Computed values

1. Cu1 I1 Sb2 Te2 (space group P-3m1): r²SCAN total solar absorptance of a smooth, flat surface 50 %, LSPR quality factor −ε′/ε″ (λ = 633 nm) 0.00, reflectance at 633 nm 48 %, visible light transmission (VLT) at 10 nm film thickness 16 %, difference in reflectivity between polarization directions at a wavelength of 633 nm 7 points, mean interband contribution to Im ε between 800 and 2500 nm 17.2
2. EuGe2-type barium silicide: r²SCAN, from the optical spectrum Drude plasma frequency 3.45 eV
3. Bi2 Cd1 Sr1 (space group I4/mmm): r²SCAN+rVV10, for the best-conducting or the mean polarisation (remark: above a zero of ε1 at 1.51 eV that is too damped to count) E_pl of the lowest plasmon mode (best-conducting or average polarization) 11.95 eV
4. bismuth tellurium iodide (space group Pnma): r²SCAN, of the electrons alone optical birefringence 0.610, real part of the refractive index 3.209